Calculated properties

DFT-PBEsol gives GdY3Cu2O8 (space group Amm2) (remark: doubtful: the cell and its end members may not have kept one structure) an alloy formation enthalpy from the I4/mmm parent compounds Gd2CuO4 and Y2CuO4 of 0.311 meV atom⁻¹. DFT-r2SCAN gives GdYCuO4 (space group Cmcm) (remark: doubtful: the cell and its end members may not have kept one structure) an alloy formation enthalpy from the I4/mmm parent compounds Gd2CuO4 and Y2CuO4 of 1.325 meV atom⁻¹.